DFT results

olivine-type CaMnGeO4 by r²SCAN+U -> electron effective mass m* 0.43 mₑ
rhombohedral Na3NiRh3O8 (No. 166) by r²SCAN+U -> calculated E_gap 0.00 eV
rhombohedral VSeS (No. 166) by r²SCAN+rVV10 -> Fermi-level density of states 0.32 per eV per atom
orthorhombic PbIn2Te2Se2 (No. 66) by r²SCAN+rVV10 -> mean Bader charge on lead atoms 0.96 e, mean Bader charge on indium atoms 0.98 e, mean Bader charge on tellurium atoms -0.62 e, mean Bader charge on selenium atoms -0.84 e
tetragonal La4Pd3Sb8 (No. 115) by r²SCAN+rVV10 -> interband imaginary permittivity ε″ at 0.5 eV 74, interband imaginary permittivity ε″ at 0.75 eV 45, interband imaginary permittivity ε″ at 1 eV 29, interband imaginary permittivity ε″ at 1.25 eV 19, interband imaginary permittivity ε″ at 1.5 eV 13, interband imaginary permittivity ε″ at 2 eV 8.8
Ag7ScF12 (R-3) by r²SCAN -> mean Bader charge on silver atoms 0.93 e, mean Bader charge on scandium atoms 2.24 e, mean Bader charge on fluorine atoms -0.73 e
cubic Am2Ge2O7 (No. 227) by r²SCAN -> saturation magnetisation μ_0M_s 1.08 T
monoclinic K3CrBr6 (No. 14) by r²SCAN+U+rVV10 -> potassium 3p occupation number per atom 6.0, occupied K 3p band centre relative to the VBM -11.83 eV, chromium 3d occupation number per atom 4.5, occupied Cr 3d band centre relative to the VBM -1.92 eV, bromine 4p occupation number per atom 5.6, occupied Br 4p band centre relative to the VBM -1.15 eV
tetragonal Sr2NiO3Cl (No. 129) by r²SCAN+U -> σ_abs/V for a small spherical nanoparticle in water at λ = 400–700 nm 9.7 μm²/μm³, σ_abs/V for a small spherical nanoparticle in water at λ = 700–1350 nm 13 μm²/μm³
tetragonal ScPt5Zn4 (No. 123) by r²SCAN -> interband imaginary permittivity ε″ at 3 eV 11, interband imaginary permittivity ε″ at 5 eV 8.1
Na5AsS4Cl2 (Amm2) by r²SCAN+rVV10 -> absolute value of eQV_zz/h at the chlorine nucleus 3.38 MHz, highest pure quadrupole resonance frequency of chlorine 1.91 MHz
RbCeCu2P2 (P-3m1) by r²SCAN -> cell volume per atom 21.9 Å³ per atom
C17H14ClFN2O (P-1) by r²SCAN+rVV10 -> cell volume per atom 9.8 Å³ per atom
monoclinic BiNi2BP2O10 (No. 11) by HSE06 -> calculated E_gap 5.36 eV
YBi2IrO8 (Cmmm) by r²SCAN -> mean Bader charge on yttrium atoms 2.29 e, mean Bader charge on bismuth atoms 2.21 e, mean Bader charge on iridium atoms 2.16 e, mean Bader charge on oxygen atoms -1.11 e
tetragonal LaV2Ge2 (No. 139) by r²SCAN -> main component Vzz of the EFG tensor at La -6.86 ×10²¹ V/m², EFG asymmetry parameter η at the La site 0.00, absolute value of eQV_zz/h at the lanthanum nucleus 34.2 MHz, highest pure quadrupole resonance frequency of lanthanum 7.32 MHz, main component Vzz of the EFG tensor at V -0.13 ×10²¹ V/m², EFG asymmetry parameter η at the V site 0.00
tetragonal CrMn4Co3 (No. 123) by r²SCAN -> cell volume per atom 12.0 Å³ per atom
monoclinic La2Mo3O12 (No. 15) by r²SCAN -> electron effective mass m* 5.60 mₑ
cubic TiCoNiCu (No. 216) by r²SCAN -> average Co spin magnetic moment within the atomic sphere 1.31 Bohr magnetons
monoclinic C10H18N2O6 (No. 4) by r²SCAN+rVV10 -> conduction-band effective mass along b 5.9 mₑ
BaRhSbO6 (P312) by r²SCAN -> mean Bader charge on barium atoms 1.72 e, mean Bader charge on rhodium atoms 1.84 e, mean Bader charge on antimony atoms 3.00 e, mean Bader charge on oxygen atoms -1.09 e
AgCuMnCl6 (C2/c) by r²SCAN+U -> Fermi-level density of states 0.11 per eV per atom
cubic CrV2O7 (No. 205) by r²SCAN+U -> electron effective mass m* 2.50 mₑ
Rb3AgF4 (Pmn21) by r²SCAN -> hole effective mass along [001] 4.1 mₑ, hole eff. mass (b direction) 4.2 mₑ, a-axis hole mass mh,a 17 mₑ
orthorhombic ScHf5Fe6 (No. 71) by r²SCAN -> dNN(Hf–Fe) 2.68 Å, dNN(Sc–Fe) 2.72 Å
orthorhombic Na2MnSi2O6 (No. 58) by r²SCAN+U -> maximum spin moment within an atomic sphere 4.28 Bohr magnetons, average spin splitting within 1 eV below the valence band maximum 0.000 eV, average spin splitting in the lowest 1 eV of unoccupied states 0.005 eV, total energy of the lowest non-AM ordering minus that of the lowest AM ordering -0.1 meV per magnetic atom
Li2SiF6 (P321) by r²SCAN -> silicon 3p occupation number per atom 0.6, occupied Si 3p band centre relative to the VBM -4.06 eV, fluorine 2p occupation number per atom 5.7, occupied F 2p band centre relative to the VBM -1.88 eV
hexagonal Ca3CrN3 (No. 176) by r²SCAN -> shear modulus 45.7 GPa, Young's modulus E 114 GPa, Poisson's ratio 0.25, density ρ 3.12 g/cm3, bulk modulus −V(∂P/∂V) 75.2 GPa, universal elastic anisotropy index 0.05
monoclinic Rb3Bi2UTe6 (No. 12) by r²SCAN+rVV10 -> electron effective mass mn* (density of states) 1.1 mₑ, conduction band effective density of states Nc at room temperature 2.9e+19 cm⁻³, energy separation to the next conduction band of the same spin 0.17 eV, hole mass 38 mₑ, DOS effective mass m*_DOS (holes) 14 mₑ, effective density of states at the valence band edge at room temperature 1.3e+21 cm⁻³
BaPtIn2Sn (I4mm) by r²SCAN -> main component Vzz of the EFG tensor at Ba 6.48 ×10²¹ V/m², EFG asymmetry parameter η at the Ba site 0.00, absolute value of eQV_zz/h at the barium nucleus 37.0 MHz, highest pure quadrupole resonance frequency of barium 18.5 MHz, main component Vzz of the EFG tensor at In 14.3 ×10²¹ V/m², EFG asymmetry parameter η at the In site 0.40
orthorhombic Rb2Li4BiSb (No. 25) by r²SCAN+rVV10 -> average QTAIM atomic volume of Rb 34.2 Å^3, average QTAIM atomic volume of Li 4.5 Å^3, average QTAIM atomic volume of Bi 77.2 Å^3, average QTAIM atomic volume of Sb 75.1 Å^3
orthorhombic MoCrNiRu (No. 47) by r²SCAN -> spectral extent of optical hyperbolicity 0.00 eV, mean imaginary part of the interband dielectric function from 800 to 2500 nm 73